{"formula": "wurtzite-type AlN with strontium substituted on 4.17% and silicon on 4.17% of the cation sites", "case": "fully relaxed, single Al44Sr2Si2N48 SQS", "xc": "r2SCAN meta-GGA", "remark": "not checked against measurements", "a [Å]": 3.133, "cell length c [Å]": 5.025}
{"formula": "H interstitial in low-density amorphous InGaZnO4 (5.24 g/cm³)", "case": "realization no. 6 of the 168-atom cell, electron chemical potential at the CBM, atomic reference ½H2", "xc": "r2SCAN meta-GGA", "remark": "a learned potential made the glass; the activation energy is too high, to judge by measurements", "formation plus migration energy for long-range diffusion, from the lowest-energy site, charge state +1 [eV]": 0.37}
{"formula": "Co at the Ru(0001)/TiN(111) coincidence interface with Ti-terminated TiN", "case": "1.01 nm² of interface per solute atom, surface cell ratio 16:13, relative rotation 13.9°, residual TiN strain 0.3% / 0.3%", "xc": "r2SCAN meta-GGA", "remark": "not checked against measurements; an idealized interface, with no sites tried inside the TiN", "segregation energy at the most stable site, relative to a substitutional site in bulk Ru (negative = favorable segregation) [eV]": -0.45}
{"formula": "aqueous cleavage of the Si-O bond of Si(OH)3-OH by HF with HCl", "case": "reactants plus 3 explicit H2O, preformed etchant complex conc. 1 M, associative mechanism", "xc": "r²SCAN-D4/SMD//B3LYP-D4", "remark": "this method missed its lab check; the change with temperature is unreliable", "log10 of the reaction rate per bond in 1/s from the Eyring equation at 80 °C with the preassociated etchant complex at 1 M": 3.5}
{"formula": "cubic elemental silicon (Si)", "sg": "Fd-3m, cubic", "case": "interstitial lanthanum atom at a 90° Shockley partial dislocation, Burgers vector 1/6⟨112⟩, line along ⟨110⟩, glide plane (111), core structure: glide set, with the double-period reconstruction, one defect per 15.4 Å of line", "xc": "HSE06 on r²SCAN geometries", "remark": "the same calculation in r2SCAN missed its lab check", "dislocation binding energy of the defect with charge +1, positive if attractive [eV]": 2.83}
{"formula": "bare Rh(111)", "case": "surface Rh atom (bonded to 9 Rh, and to N of the adsorbate; 0.1 Å above the adsorbate-free surface's top heavy atom; one of 3 alike) beside reacted NF3 (split into N (on Rh) and 3 × F (on Rh)), coverage 1.01 per nm²", "xc": "r²SCAN ΔSCF on r²SCAN+rVV10 geometries", "remark": "its lab check passed, but had no case like this; other products may be lower", "Fermi-referenced Rh 3d5/2 XPS binding energy calibrated to a single measured peak [eV]": 307.28, "ΔEB(Rh 3d5/2) relative to the substrate line [eV]": 0.06, "Rh 3d5/2 BE shift from the substrate line (initial-state part only) [eV]": -0.11, "Rh 3d5/2 XPS shift due to final-state effects, measured from the substrate's own peak [eV]": 0.17}
{"formula": "gas-phase abstraction Ru(PhEt)(chd) + H → Ru(cyclo[C(CHCH3)CHCHCHCHCH])(chd) + H2", "case": "PhEt: ethylbenzene, chd: 1,3-cyclohexadiene", "xc": "PBE0-D3(BJ)//ωB97X-D3(BJ)", "remark": "the same calculation in ωB97M-V missed its lab check on transition metals' reaction enthalpies", "heat of reaction ΔH at 298 K [kJ mol⁻¹]": -56.4}
{"formula": "polar orthorhombic (Pca21) HfO2 with La on 6.25% of the cation sites and Nb on 6.25% of the cation sites", "case": "stress-free, one quasi-random Hf28La2Nb2O64 cell, uniform polarization reversal through the tetragonal structure", "xc": "r²SCAN+rVV10", "remark": "this method missed its lab check; the tetragonal structure is distorted; real films switch at far lower fields", "homogeneous-switching coercive field from the path's steepest slope, forward [MV/cm]": 15.1, "homogeneous-switching coercive field from the path's steepest slope, backward [MV/cm]": 16.3}